First-principles data

When Hf5In (P-62m, No. 189) is calculated with HSE12, the density of states N(E) averaged over approximately EF ± 0.2 eV is 0.446 states/eV per atom.